Computed values

1. m-HfO2, interstitial rhodium atom, global-minimum configuration found for each charge state: r²SCAN (remark: not checked against measurements) relaxation volume at charge +2, Fermi level at the top of the valence band 8.9 Å^3, relaxation volume at charge +2, Fermi level at the bottom of the conduction band 10.6 Å^3
2. monoclinic Ga2O3, carbon-germanium pair (C_O–Ge_Ga), global-minimum configuration found for each charge state: DD-r2SCAN (remark: not checked against measurements) relaxation volume at charge +1, Fermi level at the top of the valence band 4.0 Å^3, relaxation volume at charge +1, Fermi level at the bottom of the conduction band 11.2 Å^3, change in formation energy per unit tensile biaxial strain in the (001) plane for charge state +1 with the Fermi level at the valence band maximum -234 meV/%, strain derivative of the defect formation energy under uniaxial tension along [100], charge state +1, Fermi level at the VBM -104 meV/%
3. cubic BAs [F-43m], Si on As's site next to a vacancy of B, in its lowest form at each charge: HSE (remark: not checked against measurements) relaxation volume at charge -2, Fermi level at the top of the valence band -4.5 Å^3, relaxation volume at charge -2, Fermi level at the bottom of the conduction band -2.4 Å^3, change in formation energy per unit tensile biaxial strain in the (001) plane for charge state -2 with the Fermi level at the valence band maximum 63 meV/%, lowest slope of formation energy vs. tensile strain among defect orientations, uniaxial stress along [110], charge -2, Fermi level at the valence band maximum -35 meV/%, maximum strain derivative of the defect formation energy over orientations, uniaxial tension along [110], charge state -2, Fermi level at the VBM 97 meV/%
4. α-Al2O3 [R-3c], C on Al's site next to Ge on Al's site, in its lowest form at each charge: r²SCAN (remark: not checked against measurements) relaxation volume at charge +2, Fermi level at the top of the valence band 3.4 Å^3, relaxation volume at charge +2, Fermi level at the bottom of the conduction band 19.3 Å^3, change in formation energy per unit tensile biaxial strain in the (001) plane for charge state +2 with the Fermi level at the valence band maximum 189 meV/%, strain derivative of the defect formation energy under uniaxial tension along [100], charge state +2, Fermi level at the VBM 67 meV/%
5. fcc Ni, interstitial carbon atom, at the lowest point of the migration energy curve: GGA-PBEsol (remark: the same calculation in RPBE missed its lab check) relaxation volume 7.2 Å^3
6. quartz (SiO2) [P3_221, trigonal], hafnium-hydrogen pair (Hf_Si–H_i), global-minimum configuration found for each charge state: r²SCAN (remark: not checked against measurements) relaxation volume at charge +1, Fermi level at the top of the valence band 17.5 Å^3, relaxation volume at charge +1, Fermi level at the bottom of the conduction band 32.4 Å^3, change in formation energy per unit tensile biaxial strain in the (001) plane for charge state +1 with the Fermi level at the valence band maximum -67 meV/%, lowest slope of formation energy vs. tensile strain among defect orientations, uniaxial stress along [100], charge +1, Fermi level at the valence band maximum -75 meV/%, maximum strain derivative of the defect formation energy over orientations, uniaxial tension along [100], charge state +1, Fermi level at the VBM 28 meV/%
7. TiSi2 [Cmcm, orthorhombic], nitrogen trapped by the titanium vacancy, N adjacent to 3 Si and 1 Ti: r²SCAN (remark: rough, from a coarse k-mesh) relaxation volume 1.3 Å^3
8. wurtzite ZnO, gallium-nitrogen pair (Ga_Zn–N_O), global-minimum configuration found for each charge state: DD-r2SCAN (remark: not checked against measurements) relaxation volume at charge +1, Fermi level at the top of the valence band 2.4 Å^3, relaxation volume at charge +1, Fermi level at the bottom of the conduction band 4.9 Å^3, change in formation energy per unit tensile biaxial strain in the (001) plane for charge state +1 with the Fermi level at the valence band maximum -79 meV/%, lowest slope of formation energy vs. tensile strain among defect orientations, uniaxial stress along [100], charge +1, Fermi level at the valence band maximum -23 meV/%, maximum strain derivative of the defect formation energy over orientations, uniaxial tension along [100], charge state +1, Fermi level at the VBM -21 meV/%